Calculated properties

- Br4 Cs2 I2 Pd1 (Imm2): r2SCAN+rVV10 enthalpy of formation -1.10 eV atom⁻¹
- B1 Cu2 Li1 (Cmcm): r2SCAN+rVV10 enthalpy of formation 0.08 eV atom⁻¹
- NbO2F (niobium dioxyfluoride) (Cc): r2SCAN+rVV10 enthalpy of formation -3.08 eV atom⁻¹
- Na2 O3 Ti1 (C2/c): hybrid DFT (HSE06) enthalpy of formation -2.47 eV atom⁻¹; vs experiment: Na2 O3 Ti1 (phase not stated): formation enthalpy = -380 kcal/mol (298 K)